Formula & Case & Theory & Remark & Result \\
\hline
amorphous Ga-Zn oxide (Ga:Zn = 2:1) & Ga atom (bonded to 5 O at 1.84 to 2.07 Å), defect-free, quenched sample 8 & HSE06 on r2SCAN geometries & such values missed their lab check; a learned potential made the glass & nuclear quadrupole coupling constant C_Q of ⁷¹Ga -8.3 MHz \\
amorphous indium-gallium oxide (1:5 In:Ga) & Ga atom (bonded to 4 O; 3.38 Å from the defect) at an O vacancy holding one H (charge -1; as H on metal; the missing O was bonded to 1 In and 2 Ga; nearest metals Ga at 1.4 Å, Ga at 1.6 Å, In at 2.4 Å, Ga at 2.9 Å and Ga at 3.4 Å) & DFT-r2SCAN & such values missed their lab check; a learned potential made the glass; metals trap two of the electrons, and in HSE06 such forms are almost never as stable as charge +1 & nuclear quadrupole coupling constant C_Q of ⁷¹Ga 11.6 MHz; asymmetry parameter of the nuclear quadrupole interaction 0.36 \\